According to DFT (PBEsol), NaAl2S3I (space group Cm) (-2.25% biaxial strain in the (001) plane) has an E(ε) − E(0) of 5.553 meV per atom and an avg. in-plane stress (+ = tension) of -1.566 GPa.
At the r2SCAN meta-GGA level, GaAlB3N5 (space group R3m) (+0.75% biaxial strain in the (0001) plane) shows a V/N of 8 Å³/atom.
According to PET-OMAD-S (machine-learned potential), Hf2Ti2BiSb (space group I4mm) has a V/N of 20 Å³/atom.
At the optB88-vdW level, YInSSe (space group R3m) shows a V/N of 28 Å³/atom.
According to DFT-LDA, CaMgS2 (space group P4/mmm) has a V/N of 19 Å³/atom.
At the r2SCAN meta-GGA level, LiSb3O4Br2 (space group Amm2) shows a directionally averaged hole effective mass (harmonic mean) of 0.893 m₀.
According to r²SCAN+rVV10+SOC, ordered Ta0.25Nb0.75 (space group P4/nmm) has a computed electronic band gap of 0.0 eV.
According to DFT-LDA, Li2GaScO4 (space group P2/m) has a mean high-frequency relative permittivity of 4.011 and a zero-frequency electronic refractive index (directional average) of 2.003.
At the PET-OMat-S (machine-learned potential) level, AgCuCdSiTe4 (space group I-4) shows an enthalpy of formation of -0.2 eV per atom.
According to SevenNet-l3i5 (machine-learned potential), NaCuF2 (space group R-3m) has an elastic stiffness coefficient c44 of 7.46 GPa, a polycrystalline Poisson's ratio ν (Hill average) of 0.372, a polycrystalline longitudinal sound velocity of 3.841 km/s, a transverse elastic wave velocity in the polycrystal of 1.734 km/s and a Debye temperature ΘD from the average sound velocity of 239.8 K.
At the r2SCAN meta-GGA level, SnGe (space group Imm2) (remark: without LO-TO splitting) shows a highest optical phonon frequency at Γ of 250 cm^-1.
At the r²SCAN+D3(BJ) level, RbICl2 (space group P63/mmc) shows a directionally averaged hole effective mass (harmonic mean) of 2.089 m₀.